Simulation summary

crystal	symmetry	system	experiment	functional	remark	result
Sn6GaIn8	No. 148	Cd_{In} (13-fold site), sublattice concentration 1/16	-	DFT-LDA	doubtful: it includes the strain energy of another functional's geometry	substitution energy 0.12 eV
Heusler GaMnCo2(110) surface	-	4.0 Å thin film	-	r2SCAN meta-GGA	doubtful	work function 4.54 eV
Ti4C3N	Pm-3m	P substituting for N, 1 in 4	-	r2SCAN meta-GGA	-	lattice constant a 4.358 Å; mean distance from the doped site to its 6 nearest neighbours 2.309 Å; change in volume per atom 3.633 %
FeN4 (iron tetranitride)	No. 2	(110) face, 3.6 Å thin film	-	HSE06 hybrid DFT	-	calculated band gap 1.07 eV
MnP-type NiSi	Pnma	(001) surface, 11.0 Å film	bulk NiSi (Pnma): band gap 0 eV (metallic, no gap)	HSEsol	-	calculated band gap 0.00 eV
Al6Zr3HfSc2	No. 44	-	-	DFT (PBEsol)	-	density of states within about 0.4 eV of the Fermi level 0.766 states/eV per atom; energy of mixing from ScZr2Al3 and ScHf2Al3 in the Imma structure 2.540 meV/atom
Ba2TiFeO6	Fm-3m	V substituting for Ti, 1 in 4	-	DFT (PBEsol)	-	density of states within about 0.4 eV of the Fermi level 0.370 states/eV per atom; spin polarisation near the Fermi level -42.44 %; net spin moment of the cell 10.38 μB; largest spin moment on one atom 2.301 μB
Li2RbF3(100) surface	No. 139	3.8 Å thin film	-	PET-MAD-S 1.6 (machine-learned potential)	-	surface energy 0.49 J/m2
Ag	Fm-3m	(311) surface, 12.2 Å film	Ag (fcc, Fm-3m): work function 4.3 eV	HSE06 hybrid DFT	-	work function 4.09 eV
Ga2Te5 (digallium pentatelluride)	No. 87	Mo_{Ga}, sublattice concentration 1/8	-	DFT (PBEsol)	doubtful: the moment doesn't fit the electron count, so bands are partly filled on this k-mesh	net spin moment of the cell 1.296 μB; largest spin moment on one atom 0.847 μB
Ca2CdAsBi	No. 36	-	-	r2SCAN meta-GGA	-	electron effective mass 0.11 m_e
PbIn2F4	No. 139	sheet, 3-layer slab	-	rVV10	-	cleavage energy 0.46 J/m2